Calculated properties

InGa₃O₆ (indium gallium oxide) [Cm, #8]
functional: PBEsol
E_f: -1.84 eV atom⁻¹

LaCuOS [Cmme]
functional: HSE06
E_f: -2.20 eV atom⁻¹

MgCuP (magnesium copper phosphide) [P4/nmm, #129]
functional: PBEsol
E_f: -0.45 eV atom⁻¹

ZrNi2Hg3 [P6/mmm]
functional: HSE06
E_f: 0.21 eV atom⁻¹

ZrIrNiSi₂ (zirconium iridium nickel silicide) [I4̄m2, #119]
functional: PBEsol
E_f: -0.91 eV atom⁻¹

Ba₂MgSeO₆ [Fm3̄m, #225]
functional: mBEEF
E_f: -2.27 eV atom⁻¹

MgHgSe₂ (magnesium mercury selenide) [Pmn2₁, #31]
functional: PET-OMAD-S (machine-learned potential)
E_f: -0.70 eV atom⁻¹

Ba4N2ClI [R-3m]
functional: r²SCAN+D4
remark: doubtful: it includes the strain energy of another functional's geometry
E_f: -1.53 eV atom⁻¹